Computed values

* Ba3Sr3Mn4Cr2O18 [P321]: r²SCAN bulk modulus 84 GPa
* Cs2B12H12 [Fm-3]: r²SCAN bulk modulus 11 GPa
* pyrite-type SiO2 [Pa-3]: r²SCAN bulk modulus 351 GPa [lab value: SiO2 (phase not stated): bulk modulus = 38 GPa (silica)]
* BaMn4FeGe2Sb [P4/mmm]: r²SCAN bulk modulus 61 GPa
* La2TiO5 [Pnma]: r2SCAN+U bulk modulus 125 GPa
* TlScGeS4 [P21]: r²SCAN bulk modulus 28 GPa
* LaIn2 [Imma]: r²SCAN bulk modulus 57 GPa
* Mg3ZnSc8Se16 [P-4m2]: r²SCAN bulk modulus 64 GPa